crystal & space group & system & method & remark & result \\
\hline
Zn3SnTe4 & P-43m, #215 & - & DFT-PBEsol & - & volume 31.7 A^3/atom \\
CrCuSrAs2 & F222, #22 & - & DFT-HSE06 & - & calculated band gap 0.00 eV \\
MgNaBN2 & I-4m2, #119 & uniaxial [001] strain of -0.75% & DFT-r2SCAN & without LO-TO splitting & highest-frequency Γ mode without LO–TO splitting 1714 cm⁻¹ \\
AgAuAs2O4 & Pm & - & DFT-PBEsol & - & volume 14.2 A^3/atom \\
InSbS3 & Cmc21, #36 & - & r²SCAN+D3(BJ) & - & maximum first-shell S–neighbour separation r_max 2.999 Å \\
Zn5Se3STe & Cm & - & CHGNet 0.3.0 (machine-learned potential) & - & volume 24.1 A^3/atom \\
BaAsF & Cmcm, #63 & (001) biaxial strain, ε = +1% & PET-MAD-S 1.6 (machine-learned potential) & - & volume 24.2 A^3/atom \\
PtRhZr & P63/mmc, #194 & - & DFT-HSE06 & - & formation energy -1.09 eV atom⁻¹ \\